BLYP run on monoclinic Cd5MgTe6 in Cm, (010) face, 20.6 Å film (remark: doubtful: it includes the strain energy of another functional's geometry) finished: surface energy σ = 0.16 J/m^2
PET-OMat-S (machine-learned potential) run on trigonal Ta2ZrSiC4 in P3m1, (11-20) face, 5.0 Å film finished: surface energy σ = 1.66 J/m^2
HSEsol run on monoclinic Ga4Au2Sr3 in C2/m, (010) face, 4.5 Å film (remark: doubtful: it includes the strain energy of another functional's geometry) finished: surface energy σ = 0.87 J/m^2
GGA-PBEsol run on monoclinic In2Ag8Mg in C2/m, (001) face, 12.6 Å film finished: surface energy σ = 1.00 J/m^2
r²SCAN run on orthorhombic ordered Cd0.2Hg0.8Se0.2Te0.8 in Imm2, (010) face, 6.8 Å film finished: surface energy σ = 0.20 J/m^2
GGA-PBEsol run on tetragonal ordered Sr0.75Ca0.25S in P4/mmm, (110) face, 11.8 Å film finished: surface energy σ = 0.43 J/m^2
MACE-MPA-0 (machine-learned potential) run on orthorhombic Zn2PdBa in Cmcm, (001) face, 11.3 Å film finished: surface energy σ = 0.68 J/m^2
BLYP run on tetragonal AlMg2NaS4 in I-42m, (100) face, 6.0 Å film (remark: doubtful: it includes the strain energy of another functional's geometry) finished: surface energy σ = 0.60 J/m^2